DFT results

## tetragonal yttrium niobate (I41/a, no. 88), zirconium dopant on an yttrium site (Zr_Y)
HSE06 hybrid DFT results
remark: further charges may be stable
(+1/0) defect level above the top of the valence band: 4.48 eV
(+1/0) defect level below the bottom of the conduction band: 0.98 eV

## strontium dialuminate(1 0 0) slab (Pmn21, no. 31), terminated by SrO over Al, from the bulk band edges
r2SCAN meta-GGA results
electron affinity χ: 1.81 eV

## BaGdO2(01-12) slab (R-3m, no. 166), terminated by half a layer of BaGd over O
r2SCAN meta-GGA results
directionally averaged tensile surface stress: 0.3 N/m

## MgCd3O4 (Pmmm, no. 47), interstitial cadmium (Cd_i)
DD-RSH-CAM results
remark: further charges may be stable
(+2/+1) defect level above the top of the valence band: 2.07 eV
(+2/+1) defect level below the bottom of the conduction band: 0.01 eV
(+1/0) defect level above the top of the valence band: 2.08 eV
(+1/0) defect level below the bottom of the conduction band: 0.00 eV

## SrNi2F6(10-11) slab (P-31m, no. 162), terminated by F over F and Ni
r2SCAN+U results
ESS − EV (filled surface states): 0.36 eV
bulk CBM minus lowest unoccupied surface-state energy: 0.42 eV
directionally averaged tensile surface stress: 0.7 N/m

## La3PdAg2In3 (P-62m), (0001) surface, ending in Ag2In3 over La3Pd
r2SCAN meta-GGA results
workfunction: 4.30 eV

## monoclinic ZrO2 (P21/c), Ge on Zr's site next to Nb on Zr's site
HSE06 hybrid DFT results
binding energy of the complex (Ge_Zr⁺¹ + Nb_Zr⁺¹ → (Ge_Zr-Nb_Zr)⁺², energy released on pairing): 0.00 eV
binding energy of the complex (Ge_Zr⁰ + Nb_Zr⁺¹ → (Ge_Zr-Nb_Zr)⁺¹, energy released on pairing): 0.24 eV
binding energy of the complex (Ge_Zr⁻² + Nb_Zr⁺¹ → (Ge_Zr-Nb_Zr)⁻¹, energy released on pairing): 0.50 eV
binding energy of the complex (Ge_Zr⁻² + Nb_Zr⁰ → (Ge_Zr-Nb_Zr)⁻², energy released on pairing): 0.12 eV
binding energy of the complex (Ge_Zr⁻² + Nb_Zr⁻¹ → (Ge_Zr-Nb_Zr)⁻³, energy released on pairing): -0.19 eV

## wurtzite aluminum nitride, carbon–oxygen defect pair (C_N–O_N)
r2SCAN meta-GGA results
(+2/+1) defect level above the top of the valence band: -0.25 eV
(+1/0) defect level above the top of the valence band: 0.68 eV
(0/-2) defect level above the top of the valence band: 5.03 eV

## Ga2GeSe (I-42d, no. 122), germanium vacancy (V_Ge)
r2SCAN with HSE06 band edges results
remark: further charges may be stable
(+2/0) defect level above the top of the valence band: 0.18 eV
(+2/0) defect level below the bottom of the conduction band: 1.02 eV
(0/-2) defect level above the top of the valence band: 0.57 eV
(0/-2) defect level below the bottom of the conduction band: 0.63 eV

## TbCu4Ag(1 0 0) slab (F-43m, no. 216), terminated by Ag over 2 Cu and, on the other side, terminated by 2 Cu over Tb
r2SCAN meta-GGA results
γ_avg: 1.51 J m-2
mean tensile surface stress τ (in-plane average): 0.9 N/m

## magnesium dimolybdate(0 0 1) slab (P21/c, no. 14), terminated by O over O and MgO2, from the bulk band edges
r2SCAN meta-GGA results
E_vac − E_VBM: 7.81 eV

## Zn3Te2Se (Cc), (010) surface, ending in Zn2TeSe over Zn2TeSe and, on the other side, ending in Zn over 2 Te
r2SCAN+rVV10 results
γ_avg: 0.46 J m-2
mean tensile surface stress τ (in-plane average): 0.4 N/m